{"formula": "SrCaH4", "sg": "Pmc21", "case": "(010) surface, 13.9 Å film", "xc": "DFT-PBEsol", "ionization energy [eV]": 3.87}
{"formula": "tetragonal FePt₂Hg", "sg": "P4/mmm, tetragonal", "xc": "DFT-PBE", "density of states within about 0.2 eV of the Fermi level [states/eV per atom]": 0.632, "mean Fermi velocity [10⁵ m/s]": 4.588, "spin polarisation near the Fermi level [%]": -52.05, "shear modulus (Hill average) [GPa]": 41.83, "Young's modulus (Hill average) [GPa]": 115.4, "elastic constant C11 [GPa]": 245.7}
{"formula": "rhombohedral La₂AlGaO₆", "sg": "R3̄, rhombohedral", "xc": "DFT-PBE", "electron effective mass [electron masses]": 1.62}
{"formula": "rhombohedral Sr₂F₃Cl", "sg": "R3m, rhombohedral", "xc": "DFT-PBE", "elastic constant C33 [GPa]": 52.02, "elastic constant C44 [GPa]": 11.53}
{"formula": "HfTaB2", "sg": "P4/mmm", "case": "Cl substituting for B (next to 4 Hf and 2 Ta), 1 in 16", "xc": "PET-MAD-S 1.6 (machine-learned potential)", "substitution energy [eV]": -1.04}
{"formula": "cubic GeC₇", "sg": "P4̄3m, cubic", "case": "neutral point defect Hᵢ, Ge-rich environment, 64 atoms per supercell", "xc": "MACE-MPA-0 (machine-learned potential)", "formation energy [eV]": 0.93}
{"formula": "ilmenite-type MgGeO3", "sg": "R-3", "case": "neutral Ge vacancy, 40-atom cell", "xc": "PW91", "net spin moment of the cell [μB]": 4, "largest spin moment on one atom [μB]": 0.606}
{"formula": "nickel (Ni)", "case": "film, in (0001) orientation,, thickness ~12 Å, Au replacing the outermost Ni atoms", "xc": "DFT-PBEsol", "magnetic moment [μB per atom]": 0.39}
{"formula": "rhombohedral Y₂ScInN₄", "sg": "R3m, rhombohedral", "xc": "DFT-PBEsol", "formation energy [eV per atom]": -1.40}
{"formula": "alpha-germanium telluride (112̄0)", "sg": "R3m, rhombohedral", "case": "thickness t = 4.2 Å", "xc": "DFT-PBE", "electron affinity [eV]": 3.95, "observed": "GeTe (R3m): electron affinity 4.2 eV (2e+20 carriers per cm³, from Al-Al2O3-GeTe junction, tunnelling)"}
{"formula": "cubic Sn₃Si₅", "sg": "P4̄3m, cubic", "xc": "DFT-PBE", "volume [Å³ per atom]": 25.8}
{"formula": "alpha-quartz germanium dioxide (0001)", "sg": "P3₂21, trigonal", "case": "thickness t = 5.7 Å", "xc": "DFT-PBEsol", "electron affinity [eV]": 6.23}
{"formula": "Mg2Zn3O5", "sg": "Cm", "case": "Au substituting for Mg (site 2 of 2), 25% Au", "xc": "WC", "remark": "doubtful", "net spin moment of the cell [μB]": 0.305, "largest spin moment on one atom [μB]": 0.105}
{"formula": "rhombohedral In₄AlP₅", "sg": "R3m, rhombohedral", "xc": "DFT-PBE", "formation energy [eV per atom]": -0.29}
{"formula": "Co₄Pd₃", "case": "film, in (100) orientation,, t_film ≈ 10 Å, surface ∥ parent {211}_cubic, outermost Pd → Pt", "xc": "DFT-PBEsol", "magnetic moment [μB per atom]": 1.20}
{"formula": "rhombohedral Mg₂SnGeO₆", "sg": "R3, rhombohedral", "xc": "DFT-PBEsol", "electron effective mass [electron masses]": 0.30}
{"formula": "monoclinic SnSi₃CGe₃ (010)", "sg": "Cm, monoclinic", "case": "thickness t = 7.7 Å", "xc": "PET-MAD-S 1.6 (machine-learned potential)", "surface energy [J/m²]": 1.24}
{"formula": "Au", "sg": "Im-3m", "case": "(111) surface, 13.1 Å film", "xc": "WC", "remark": "doubtful: it includes the strain energy of another functional's geometry", "surface energy [J/m²]": 1.17, "observed": "Au (Fm-3m): mean surface energy 1.41 J/m² (at melting point, in vacuum, zero creep)"}
{"formula": "monoclinic Hf₃Zr₃Pd₂Si₈", "sg": "Pm, monoclinic", "case": "point defect Al_Si (site 3 of 8), dopant: Al, 6.25%", "xc": "r2SCAN+D3(BJ)-ATM", "density of states within about 0.4 eV of the Fermi level [states/eV per atom]": 0.359}
{"formula": "orthorhombic GaAl₂Sb₂As (100)", "sg": "Imm2, orthorhombic", "case": "thickness t = 8.6 Å", "xc": "HSE06@PBE", "calculated band gap [eV]": 1.52}
{"formula": "orthorhombic AuGa (001)", "sg": "Pnma, orthorhombic", "case": "thickness t = 9.7 Å", "xc": "DFT-PBE", "work function [eV]": 4.20}
{"formula": "Mg2CdPbF8", "sg": "I4/mmm", "xc": "DFT (LDA)", "formation energy [eV per atom]": -3.11}
{"formula": "monoclinic CoIr₃Si₄", "sg": "Pm, monoclinic", "xc": "DFT-PBEsol", "density of states within about 0.4 eV of the Fermi level [states/eV per atom]": 0.369, "energy of mixing from IrSi and CoSi in the Pnma structure [meV/atom]": 8.079}
{"formula": "monoclinic Sc₆AlInN₈", "sg": "P2, monoclinic", "xc": "DFT-r2SCAN", "mean distance from In to its 6 nearest neighbours [Å]": 2.291, "mean distance from Al to its 6 nearest neighbours [Å]": 2.174}
{"formula": "theta-alumina", "case": "point defect N_O (site 2 of 3), substitution level 1/18", "xc": "PBE0@PBE", "calculated gap between filled and empty levels [eV]": 4.301, "net spin moment of the cell [μB]": 1, "largest spin moment on one atom [μB]": 0.281}
{"formula": "tetragonal ZrTiN₂", "sg": "P4/mmm, tetragonal", "case": "neutral point defect Oᵢ, 32-atom host supercell, chemical potentials taken from the elemental phases", "xc": "MACE-MPA-0 (machine-learned potential)", "formation energy [eV]": -0.53}
{"formula": "TiC", "sg": "P63/mmc", "xc": "DFT (LDA)", "density of states within about 0.4 eV of the Fermi level [states/eV per atom]": 0.143}
{"formula": "AgAl", "sg": "R-3m", "case": "(10-11) surface, 10.2 Å film", "xc": "PW91", "surface energy [J/m²]": 0.89}
{"formula": "monoclinic CoNiAl₂ (100)", "sg": "P2₁, monoclinic", "case": "thickness t = 9.1 Å", "xc": "DFT-r2SCAN", "calculated band gap [eV]": 0.00}
{"formula": "tetragonal LaRu₂P₂ (101)", "sg": "I4/mmm, tetragonal", "case": "thickness t = 3.8 Å", "xc": "DFT-PBE", "density of states within about 0.2 eV of the Fermi level [states/eV per atom]": 1.136}
{"formula": "trigonal Sn₄TeS₃Se₄", "sg": "P3m1, trigonal", "case": "2D form, number of layers: 1", "xc": "r2SCAN+D3(BJ)", "calculated smallest direct gap [eV]": 1.048}
{"formula": "Pt₂Se₃Te", "case": "neutral point defect Te_Pt (next to 6 Se) in a sheet, 24-atom host supercell, chemical potentials taken from the elemental phases", "xc": "PET-OMAD-S (machine-learned potential)", "formation energy [eV]": 1.42}